SevenNet-0 (machine-learned potential) gives the (100) surface of MnFe5 (C2/m) (3.4 Å film) a specific surface energy of 2.23 J m⁻².
PBE+rVV10L gives the (10-10) surface of WMoN2 (P-3m1) (9.8 Å film) (remark: doubtful: it includes the strain energy of another functional's geometry) a specific surface energy of 2.39 J m⁻².
DFT-PBEsol predicts that the (110) surface of Mn2IrGe (F-43m) (6.2 Å film) has a specific surface energy of 2.13 J m⁻².
DFT-PBE gives a HfZr2N3(10-10) slab (P-3m1) (t_film = 11.1 Å) (remark: doubtful: it includes the strain energy of another functional's geometry) a specific surface energy of 2.41 J m⁻².
DFT-PBE predicts that the (100) surface of Ag2CuSn (Pmn21) (4.6 Å film) (remark: doubtful: it includes the strain energy of another functional's geometry) has a specific surface energy of 0.55 J m⁻².
MS2 predicts that the (010) surface of In2AlAs2Sb (Imm2) (8.6 Å film) (remark: doubtful: it includes the strain energy of another functional's geometry) has a specific surface energy of 0.59 J m⁻².
DFT (r2SCAN) predicts that a PtAgCuZn(110) slab (Pmm2) (t_film = 8.9 Å) has a specific surface energy of 1.17 J m⁻².
DFT (r2SCAN) gives a BaAu2(11-20) slab (P6/mmm) (t_film = 9.6 Å) (remark: doubtful: it includes the strain energy of another functional's geometry) a specific surface energy of 0.70 J m⁻².